First-principles data

[r2SCAN] intermetallic Ni8RuPt7 (P4/mmm), H in an interstitial position: binding energy of one added H atom = -0.05 eV, volume that one added H atom takes up = 1.4 Å³, change of the cell's net moment with one H atom added = -0.87 μB, net moment lost on adding one H atom = 0.87 μB